According to r2SCAN+rVV10, initially bare α-Al2O3(1-102), after replacing 8.2 O per nm² by S (1.22 nm² slab cell) (remark: a rebuilt layer, which a real surface needn't reach) has an avg. Bader partial charge, added S on 2 Al of -1.52 e and a mean S-Al bond length for added sulfur bonded to 2 Al of 2.193 Å.